Computed values

## LaSb₂O₅N (Cm, no. 8)
HSE06 results
volume: 14.2 Å^3/atom